Calculated properties

At the r²SCAN ΔSCF on r²SCAN+rVV10 geometries level, an N atom (bonded to H and 2 Si; donating an H bond to O) of intact adsorbed SiMe3(NHSiMe3) on bare monoclinic HfO2(001) (coverage 0.95 per nm²) (remark: its lab check passed, but had no case like this; the surface is metastable, as it has a lower form; at best metastable, as a reacted form is lower; a bond of the surface opens) shows a core-level N 1s binding energy (from the vacuum level of the adsorbate-free surface, calibrated to one measured line) of 402.85 eV.
According to r²SCAN ΔSCF on r²SCAN+rVV10 geometries, an N atom (in a molecule with no bond to the surface; bonded to C and Ta) of intact adsorbed Ta(NtBu)(NEt2)3 on (0001) face of beta-Si3N4 bearing 6.0 NH2 and 6.0 NH species per square nanometre (surface coverage 0.67 nm⁻²) (remark: its lab check passed, but had no case like this) has a core-level N 1s binding energy (from the vacuum level of the adsorbate-free surface, calibrated to one measured line) of 400.87 eV, a core-level N 1s binding-energy shift (relative to the substrate's own line) of 0.45 eV, an initial-state part of the N 1s shift (relative to the substrate's own line) of 0.72 eV and a final-state (screening) part of the N 1s shift (relative to the substrate's own line) of -0.27 eV.
According to r²SCAN ΔSCF on r²SCAN+rVV10 geometries, a surface N atom (bonded to 3 Al, and to Si of the adsorbate; 0.2 Å above the adsorbate-free surface's top heavy atom) beside the adsorbed product of the step Si2Cl6 → SiCl3* + SiCl3* (SiCl3 = trichlorosilyl) on AlN(10-10) (clean surface) (surface coverage 1.08 nm⁻²) (remark: its lab check passed, but had no case like this; the product may have lower forms) has a core-level N 1s binding energy (from the vacuum level of the adsorbate-free surface, calibrated to one measured line) of 402.68 eV, a core-level N 1s binding-energy shift (relative to the substrate's own line) of 1.57 eV, an initial-state part of the N 1s shift (relative to the substrate's own line) of 1.54 eV and a final-state (screening) part of the N 1s shift (relative to the substrate's own line) of 0.03 eV.
According to r²SCAN ΔSCF on r²SCAN+rVV10 geometries, an N atom (bonded to 2 H and N, and to Zn of the surface; donating an H bond to O; one of 2 alike) of intact adsorbed N2H4 on hydroxylated wurtzite ZnO(0001), with 5.6 bridging OH per nm² (coverage 0.92 per nm²) (remark: the slab has an unscreened polarization field; the slab's own field lowers the top's lines by roughly 0.2 eV against the substrate's; a bond of the surface opens) has a core-level N 1s binding energy (from the vacuum level of the adsorbate-free surface, calibrated to one measured line) of 404.19 eV.
At the RPBE ΔSCF on r²SCAN+rVV10 geometries level, an N atom (bonded to 2 C and Si, and to Cu of the surface) of intact adsorbed SiH3(NMe2) on bare Cu(111) slab (surface coverage 1.14 nm⁻²) (remark: its lab check passed, but had no case like this) shows a core-level N 1s binding energy (from the Fermi level, calibrated to one measured line) of 398.98 eV.
At the PBEsol ΔSCF on r²SCAN+rVV10 geometries level, an N atom (in C8H19MoN2S; bonded to C and Mo; one of 2 alike) of the adsorbed product of the step O-Mo(NtBu)2(NMe2)* + H2S → O-Mo(NtBu)2(SH)* + HNMe2 (earlier: Mo(NtBu)2(NMe2)2 binds at O-H and loses NMe2 as HNMe2) on α-cristobalite SiO2(101) surface with 4.9 single silanol groups per nm² (surface coverage 0.61 nm⁻²) (remark: its lab check passed, but had no case like this; the product may have lower forms) shows a core-level N 1s binding energy (from the vacuum level of the adsorbate-free surface, calibrated to one measured line) of 403.13 eV.